According to SCAN, SnGe<sub>2</sub>WO<sub>8</sub> (Cmm2, No. 35) has an electronic density of states near the Fermi level (within about 0.4 eV) of 0.188 states/eV per atom. At the DFT-PBE level, Mo<sub>4</sub>InS<sub>8</sub> (F-43m, No. 216) (remark: doubtful) shows an electronic density of states near the Fermi level (within about 0.4 eV) of 0.377 states/eV per atom and a spin polarization P close to the Fermi level of -15.15 %. According to DFT-PBE, RuCoNi<sub>2</sub>Si<sub>8</sub> (P4mm, No. 99) has an electronic density of states near the Fermi level (within about 0.4 eV) of 0.299 states/eV per atom. At the DFT (LDA) level, WMoTa<sub>2</sub>S<sub>8</sub> (P3m1, No. 156) (P = 2 GPa) shows an electronic density of states near the Fermi level (within about 0.4 eV) of 0.322 states/eV per atom. At the DFT-PBE level, Pt<sub>3</sub>Pd<sub>4</sub>NiSi<sub>8</sub> (Pm, No. 6) (P = 3 GPa) shows an electronic density of states near the Fermi level (within about 0.4 eV) of 0.255 states/eV per atom. At the DFT-PBE level, W<sub>2</sub>SeO<sub>9</sub> (P4/mmm, No. 123) (P = 1.5 GPa) (remark: doubtful) shows an electronic density of states near the Fermi level (within about 0.4 eV) of 0.305 states/eV per atom. At the DFT-PBEsol level, anti-Th3P4-type La<sub>4</sub>Sb<sub>3</sub> (-2.4% [111] uniaxial strain) shows an electronic density of states near the Fermi level (within about 0.4 eV) of 0.935 states/eV per atom. According to DFT-PBEsol, Pt<sub>8</sub>Bi<sub>2</sub>Te (P4/mmm, No. 123) (P = 1.5 GPa) has an electronic density of states near the Fermi level (within about 0.4 eV) of 0.425 states/eV per atom. According to DFT-PBE, Sr<sub>4</sub>MgTi<sub>3</sub>O<sub>10</sub> (Cm, No. 8) has an electronic density of states near the Fermi level (within about 0.4 eV) of 0.236 states/eV per atom. According to DFT-PBE, MoReS<sub>2</sub>Te<sub>2</sub> (Imm2, No. 44) (+1.5% (001) biaxial strain) (remark: doubtful) has an electronic density of states near the Fermi level (within about 0.4 eV) of 0.420 states/eV per atom. According to DFT-PBE, PdNi<sub>6</sub>AuIn<sub>4</sub> (Pmm2, No. 25) (-0.8% (001) biaxial strain) has an electronic density of states near the Fermi level (within about 0.4 eV) of 0.748 states/eV per atom, an energy relative to the unstrained structure of 1.062 meV atom⁻¹ and an average in-plane stress (σ<sub>xx</sub> + σ<sub>yy</sub>)/2 (tensile > 0) of -1.404 GPa. According to DFT-PBE, PbMoO<sub>3</sub> (Pm-3m, No. 221) (same cell size and shape as PbBiO<sub>3</sub>) has an electronic density of states near the Fermi level (within about 0.4 eV) of 0.637 states/eV per atom.